First-principles data

With r2SCAN, we obtain for CsRbK2Au2P2 [Pm] an effective mass of electrons of 0.35 m0.

With LDA, we obtain for RbAlC2O6 [R-3] (remark: doubtful) an effective mass of electrons of 1.80 m0.

With r2SCAN+D3(BJ)-ATM, we obtain for Fr3OBr [P6_3/mmc] an effective mass of electrons of 0.29 m0.

Calculations on the barium hafnium lead oxide Ba4Hf3PbO12 [P4/mmm] with PBEsol yield an effective mass of electrons of 0.48 m0.

Calculations on CaHOAt [C2/m] with AM05 yield an effective mass of electrons of 0.25 m0.

Calculations on ordered Ba0.5Ca0.5InAlTe4 [P422] with TASK yield an effective mass of electrons of 0.23 m0.

With r2SCAN, we obtain for Cu3VS3Se [R3m] an effective mass of electrons of 1.75 m0.

With PBEsol, we obtain for FrKF2 [R-3m] an effective mass of electrons of 0.38 m0.

With r2SCAN, we obtain for K6OTe2 [P-3m1] an effective mass of electrons of 0.32 m0.

Calculations on CaMgSi2N4 [I-4] with PBEsol+U yield an effective mass of electrons of 0.37 m0.

With LDA, we obtain for NaAgLiRhH6 [F-43m] an effective mass of electrons of 0.83 m0.

With AM05, we obtain for the potassium scandium hafnium oxide KScHf2O6 [Imm2] an effective mass of electrons of 1.58 m0.